{"formula": "GaMe3 adsorbed on fluorinated wurtzite ZnO(10-10), with 11.9 F per nm²", "case": "molecular adsorption, coverage 0.75 nm⁻²", "xc": "r2SCAN+rVV10", "remark": "partly dissociated, with a bond stretched by over 18%; the surface is metastable, as it has a lower form; at best metastable, as a reacted form is lower in r2SCAN+rVV10; a bond of the surface opens", "shortest bond from adsorbate C to surface Zn [Å]": 1.99, "shortest bond from adsorbate Ga to surface F [Å]": 1.97, "largest change in Ga-C bond length on adsorption [Å]": 0.415, "largest change in C-H bond length on adsorption [Å]": 0.011}
{"formula": "CoCp2 adsorbed on bare amorphous InGaZnO4", "case": "coverage 0.86 per nm², intact", "xc": "r2SCAN+rVV10", "remark": "the gap nearly closes, so it's sensitive to the cell and method; one small patch, and a learned potential made the glass", "shortest bond from adsorbate C to surface Zn [Å]": 2.23, "largest change in Co-C bond length on adsorption [Å]": 0.113, "largest change in C-C bond length on adsorption [Å]": -0.036}